{"formula": "2×1-reconstructed Si(100) slab with both atoms of every dimer singly F-terminated", "case": "surface F atom (bonded to Al of the adsorbate; 1.0 Å below the adsorbate-free surface's top heavy atom) beside reacted AlEt3 (split into C4H10AlF (with F from the slab, on F) and C2H5 (on Si)), adsorbate coverage of 0.85 per nm²", "xc": "r2SCAN+rVV10", "remark": "other products may be lower", "interatomic distance of the F-Al bond (substrate to adsorbate) [angstrom]": 1.73}
{"formula": "AlN(0001), with three F for every four top Al atoms", "case": "surface F atom (bonded to Al, and to Ga of the adsorbate; 0.1 Å below the adsorbate-free surface's top heavy atom; one of 2 alike) beside reacted GaMe3 (split into C2H6Ga (on Al and F) and CH3 (on Al)), coverage 1.00 per nm²", "xc": "r2SCAN+rVV10", "remark": "the slab has an unscreened polarization field; other products may be lower", "F-Al bond distance [angstrom]": 1.73, "interatomic distance of the F-Ga bond (substrate to adsorbate) [angstrom]": 2.00}